Simulation summary

| Crystal | Functional | Remark | Grain boundary energy [J/m²] | Excess volume per area [Å] |
|---|---|---|---|---|
| Σ61 (650)[001] symmetric tilt grain boundary in fcc Ir | r²SCAN | this method missed its lab check | 1.447 | 0.24 |